| Crystal | Space group | System | Theory | Result | experiment |
|---|---|---|---|---|---|
| Pt$_{2}$W$_{3}$Mo$_{3}$ | R32, no. 155 | - | EAM (force field) | lowest optical phonon at the zone centre (negative if imaginary) 94.52 cm⁻¹ | - |
| Ag$_{4}$PdSr | P$\bar{6}$m2, no. 187 | ε$_{biax}$ = -2% in the (10$\bar{1}$0) plane | PET-OMAD-S (machine-learned potential) | lowest optical phonon at the zone centre (negative if imaginary) 51.97 cm⁻¹ | - |
| Zr$_{3}$Ta$_{2}$HfN$_{6}$ | P$\bar{6}$m2, no. 187 | - | PET-OMat-S (machine-learned potential) | lowest optical phonon at the zone centre (negative if imaginary) 63.17 cm⁻¹ | - |
| α-gallium nitride | - | ε$_{biax}$ = +1% in the (10$\bar{1}$0) plane | GGA-PBEsol | lowest optical phonon at the zone centre (negative if imaginary) 135.8 cm⁻¹; mean electronic relative permittivity 5.952; long-wavelength refractive index (mean over directions) 2.440 | unstrained GaN (P63mc): electronic permittivity 5.5; unstrained GaN (wurtzite, P63mc): refractive index 2.35 (at 1000 nm) |
| ZrY$_{2}$N$_{3}$ | P$\bar{3}$m1, no. 164 | at 16 GPa | HSE12s | lowest optical phonon at the zone centre (negative if imaginary) 156.7 cm⁻¹ | - |
| Zn$_{2}$Mg$_{3}$O$_{5}$ | R$\bar{3}$m, no. 166 | ε$_{biax}$ = -1.6% in the (0001) plane | GGA-PBEsol | lowest optical phonon at the zone centre (negative if imaginary) 94.22 cm⁻¹; mean lattice thermal conductivity at 300 K 11.73 W/(m K); lattice thermal conductivity across the c axis at 300 K 13.74 W/(m K); lattice thermal conductivity along the c axis at 300 K 7.700 W/(m K); mean lattice thermal conductivity at 300 K with a single isotope of each element 12.10 W/(m K) | - |
| MgCd3S3Se | P3m1 | at 3 GPa | GGA-PBEsol | lowest optical phonon at the zone centre (negative if imaginary) 27.77 cm⁻¹ | - |
| Ta2RhSi2 | P4/mbm | - | GGA-PBEsol | lowest optical phonon at the zone centre (negative if imaginary) 92.65 cm⁻¹; resistivity from phonons at 300 K (in the basal plane) 84.91 μΩ cm; resistivity from phonons at 300 K (along c) 80.93 μΩ cm; electron-phonon coupling constant λ 0.561; electrons' mean free path at 300 K 2.586 nm | - |
| InSb3SeTe5 | R3m | - | rVV10 | lowest optical phonon at the zone centre (negative if imaginary) 18.99 cm⁻¹ | - |
| alumina (Al$_{2}$O$_{3}$) | R3m, no. 160 | - | GGA-PBEsol | lowest optical phonon at the zone centre (negative if imaginary) 224.3 cm⁻¹; mean lattice thermal conductivity at 300 K 17.76 W/(m K); lattice thermal conductivity across the c axis at 300 K 17.64 W/(m K); lattice thermal conductivity along the c axis at 300 K 18.01 W/(m K); mean lattice thermal conductivity at 300 K with a single isotope of each element 17.77 W/(m K) | Al2O3 (corundum (sapphire), R-3c): thermal conductivity 36 W/(m K) (298 K); Al2O3 (corundum, R-3c): thermal conductivity 0.3 W/(cm K), or 30 W/(m K) (in the basal plane, 298 K); Al2O3 (phase not stated): thermal conductivity 0.35 W/(cm K) (along c, 298 K) |
| SnLiRbCl$_{6}$ | P312, no. 149 | - | r2SCAN+D3(BJ) | lowest optical phonon at the zone centre (negative if imaginary) 51.24 cm⁻¹; mean electronic relative permittivity 2.591; long-wavelength refractive index (mean over directions) 1.610; birefringence (extraordinary less ordinary index) -0.072 | - |
| gallium(III) sulfide (Ga$_{2}$S$_{3}$) | R$\bar{3}$, no. 148 | - | GGA-PBEsol | lowest optical phonon at the zone centre (negative if imaginary) 74.29 cm⁻¹ | - |
| CdZn3Te4 | R3m | +3% uniaxial strain along [11-20] | r²SCAN | lowest optical phonon at the zone centre (negative if imaginary) 28.37 cm⁻¹ | - |
| SiGe | P$\bar{6}$m2, no. 187 | [0001]–[11$\bar{2}$0] shear strain: +1.2% | GFN1-xTB (tight binding) | lowest optical phonon at the zone centre (negative if imaginary) 49.79 cm⁻¹ | - |
| Sn$_{3}$Co$_{2}$ | P$\bar{3}$m1, no. 164 | lattice parameters set to Co$_{2}$In$_{3}$ values | GGA-PBEsol | lowest optical phonon at the zone centre (negative if imaginary) 110.1 cm⁻¹ | - |
| 4H-ZnS | P63mc | +2.25% shear strain between [1-100] and [11-20] | GGA-PBEsol | lowest optical phonon at the zone centre (negative if imaginary) 54.71 cm⁻¹; mean electronic relative permittivity 6.065; long-wavelength refractive index (mean over directions) 2.463 | unstrained ZnS (phase not stated): electronic permittivity 5.1; unstrained ZnS (zincblende, F-43m): refractive index 2.26 (at 3000 nm) |